Simulation summary

According to transition-state theory on HSE06-D3(BJ)//r²SCAN+rVV10 with a ωB97M-V cluster correction, the etch step (*N)3Si(NH2) + H2O(g) → (*N)3Si(OH) + NH3(g) (H2O replacing NH2) on β-Si3N4(10-10) with 4.5 NH2 and 4.5 NH per nm² (1.32 nm² cell) (remark: r2SCAN+rVV10 missed its lab check on barriers) has a log₁₀[r(1 Torr, 25 °C)/s⁻¹] for reaction from the gas phase (r per free site) of -11.9, a log₁₀[r(1 Torr, 250 °C)/s⁻¹] for reaction from the gas phase (r per free site) of -6.0, a log₁₀[r(1 Torr, 600 °C)/s⁻¹] for reaction from the gas phase (r per free site) of -2.8, a decadic logarithm of the barrier-crossing rate constant in s⁻¹ from the adsorbed state at 25 °C of -10.3, a decadic logarithm of the barrier-crossing rate constant in s⁻¹ from the adsorbed state at 250 °C of -0.8 and a decadic logarithm of the barrier-crossing rate constant in s⁻¹ from the adsorbed state at 600 °C of 4.1.
At the transition-state theory on RPBE//r²SCAN+rVV10 level, the etch step (*O)3Si(OH) + HF(g) → (*O)3SiF + H2O(g) (HF replacing OH, with a neighbouring group of the surface as the proton's relay) on OH-covered amorphous SiO2 (4.1 nm⁻²) (at a site where one Si atom starts bonded to O at 1.60, O at 1.63, O at 1.64, O at 1.64 Å, 1.45 nm² cell) (remark: r2SCAN+rVV10 missed its lab check on barriers; one patch of a glass that a learned potential made; one site of one small amorphous model; the surface is metastable, as it has a lower form) shows a log10 of the rate of passing over the activation barrier in s⁻¹ per available site, gas reactant at 1 Torr, 25 °C of -22.2, a log10 of the rate of passing over the activation barrier in s⁻¹ per available site, gas reactant at 1 Torr, 250 °C of -12.1, a log10 of the rate of passing over the activation barrier in s⁻¹ per available site, gas reactant at 1 Torr, 600 °C of -6.7 and a common logarithm of the elementary-step rate constant in s⁻¹ at 25 °C, referenced to the adsorbed state of -14.3.
According to transition-state theory on HSE06-D3(BJ)//r²SCAN+rVV10, the reaction SiH3CH3(g) → SiH2CH3* + H* (dissociative adsorption) at the two atoms of one dimer (bare Si and bare Si) on biaxially strained (−1.5%) clean Si(001)-(2×1) (2.29 nm² cell) (remark: r2SCAN+rVV10 missed its lab check on barriers) has a log10 of the gas-surface reaction rate in s⁻¹ per free site at a reactant gas pressure of 1 Torr and 400 °C of 4.1, a log10 of the gas-surface reaction rate in s⁻¹ per free site at a reactant gas pressure of 1 Torr and 600 °C of 3.6, a log10 of the gas-surface reaction rate in s⁻¹ per free site at a reactant gas pressure of 1 Torr and 800 °C of 3.3, a log10 of the gas-surface reaction rate in s⁻¹ per free site at a reactant gas pressure of 1 Torr and 1000 °C of 3.2, a log k (base 10, s⁻¹) referenced to the adsorbed state, T = 400 °C of 9.7 and a log k (base 10, s⁻¹) referenced to the adsorbed state, T = 600 °C of 10.2.
At the transition-state theory on HSE06-D3(BJ)//r²SCAN+rVV10 level, the etch step (*Ge)2(*SiH)GeF + HF(g) → (*Ge)(*SiH)GeF2 + *GeH (HF breaking the Ge-Ge back bond) on H-terminated Si0.5Ge0.5(100)-(2×1) surface with one H per dimer atom (1.22 nm² cell) (remark: r2SCAN+rVV10 missed its lab check on barriers; one random arrangement of the alloy) shows a log10 of the rate of passing over the activation barrier in s⁻¹ per available site, gas reactant at 1 Torr, 25 °C of -19.3, a log10 of the rate of passing over the activation barrier in s⁻¹ per available site, gas reactant at 1 Torr, 250 °C of -9.8, a log10 of the rate of passing over the activation barrier in s⁻¹ per available site, gas reactant at 1 Torr, 600 °C of -4.6, a common logarithm of the elementary-step rate constant in s⁻¹ at 25 °C, referenced to the adsorbed state of -16.9, a common logarithm of the elementary-step rate constant in s⁻¹ at 250 °C, referenced to the adsorbed state of -4.3 and a common logarithm of the elementary-step rate constant in s⁻¹ at 600 °C, referenced to the adsorbed state of 2.4.